Computed values

r2SCAN with HSE06 band edges predicts that the Ca_{Ti} defect in trigonal TiCaTeO6 (P312, trigonal) (remark: further charges may be stable) has a number of unpaired electrons in the -1 charge state of 1 and a number of unpaired electrons in the -2 charge state of 0.00.